GeSiN$_{2}$O [P2$_{1}$], (001) surface, 14.4 Å film
functional: MACE-MPA-0+D3(BJ) (machine-learned potential)
surface energy: 1.64 J/m2

AgBiOCl$_{2}$ [Cmcm], nanosheet, 1 layer
functional: r2SCAN+rVV10
remark: doubtful
hole mass (harmonic mean over directions): 2.243 m_e

BN [F$\bar{4}$3m], (110) surface, 7.7 Å film
functional: MACE-MPA-0 (machine-learned potential)
surface energy: 2.85 J/m2

Bi$_{2}$BrI$_{2}$Cl$_{3}$, nanosheet
functional: PBE+D3(BJ)
remark: doubtful
ionization potential: 7.05 eV

Zn$_{2}$SiO$_{4}$ [Pbam]
functional: PBEsol
lowest optical phonon at the zone centre (negative if imaginary): 77.09 cm⁻¹

ThSe2S [Pm]
functional: r2SCAN+D3(BJ)
computed band gap: 1.47 eV

ordered Hf$_{0.5}$Zr$_{0.5}$Se$_{2}$, nanosheet
functional: PBEsol
ionization potential: 5.50 eV

TaNb$_{5}$AsP$_{5}$ [Cm], neutral P$_{\mathrm{i}}$ center, 36-atom cell, from the pure elements
functional: revTPSS
remark: doubtful: it includes the strain energy of another functional's geometry
formation energy: 2.76 eV

ordered MgS$_{0.6}$Se$_{0.4}$ [Cm], (010) surface, 8.2 Å film
functional: HSE06
electron affinity: 2.95 eV

rock-salt ScC [Fm$\bar{3}$m], neutral H$_{\mathrm{i}}$ center, 54-atom cell, Sc-rich
functional: r2SCAN
formation energy: -0.76 eV

Ge$_{2}$Sc$_{2}$Te$_{5}$ [P$\bar{3}$m1], neutral Cu$_{\mathrm{i}}$ center, 36-atom cell, from the pure elements
functional: LDA
remark: doubtful: it includes the strain energy of another functional's geometry
formation energy: 0.89 eV

NbCrN [P4/nmm], (100) surface, 6.0 Å film
functional: RPBE
remark: doubtful
density of states within about 0.2 eV of the Fermi level: 0.804 states/eV per atom